First-principles data

Compound & System & Functional & Remark & Result \\
\hline
freestanding (010)-oriented Hf0.5Zr0.5O2 thin film 6 cation layers thick, cut from the ferroelectric orthorhombic Pca2_1 phase & polar axis c, Hf and Zr in alternate planes, at +1.5% biaxial strain, bare & LDA on r2SCAN+rVV10 geometries & not checked against measurements; it may have no barrier to the lower form; only metastable & specific surface energy (mean of both faces, relative to the equally strained crystal) 1.93 J m⁻²; E_rel (ref. bulk m-phase, P21/c, at zero strain) 633.3 meV per cation; magnitude of the vacuum-level offset between the two faces 0.00 eV \\
a free-standing (111) film of 5 cation layers cut from monoclinic (P21/c) ZrO2 & with 1 H2O taken up on each face per 49 Å² cell & r2SCAN on r2SCAN+rVV10 geometries & the same calculation in r2SCAN+rVV10 missed its lab check & specific surface energy (mean of both faces, relative to the crystal and free H2O at 0 K) 0.82 J m⁻²; adsorption energy per H2O relative to the bare film (negative if favorable) -1.591 eV \\
M-phase (P21/c) HfO2 (-101) film with 8 layers of metal ions and vacuum on both sides & with 5 H2O taken up on each face per 35 Å² cell & r2SCAN on r2SCAN+rVV10 geometries & the same calculation in r2SCAN+rVV10 missed its lab check & specific surface energy (mean of both faces, relative to the crystal and free H2O at 0 K) -0.85 J m⁻²; adsorption energy per H2O relative to the bare film (negative if favorable) -1.067 eV \\